Compound  Case  Theory  Remark  Log10 of the rate constant in cm³ molecule⁻¹ s⁻¹ (100 °C, high-pressure limit)  Log10 of the rate constant in cm³ molecule⁻¹ s⁻¹ (200 °C, high-pressure limit)  Log10 of the rate constant in cm³ molecule⁻¹ s⁻¹ (300 °C, high-pressure limit)  Log10 of the rate constant in cm³ molecule⁻¹ s⁻¹ (400 °C, high-pressure limit)
gas-phase oxidative addition Rh(C2H4)2(acac) + NH3 → RhH(C2H4)2(acac)(NH2)  acac: acetylacetonate  transition-state theory with Eckart tunneling on PW6B95-D3(BJ)//ωB97X-D3(BJ)  the same calculation in ωB97M-V missed its lab check on rates; may be far slower at low pressure  -37.0  -31.9  -28.6  -26.2